DFT results

## reaction Cu(hfac)2* + H* → Cu(hfac)* + Hhfac* on Al-terminated θ-CuAl2(001), Hhfac: hexafluoroacetylacetone (enol), hfac: hexafluoroacetylacetonate
optB88-vdW//rev-vdW-DF2 results
remark: this method puts whole depositions too far uphill
reaction energy (each species adsorbed separately): -0.54 eV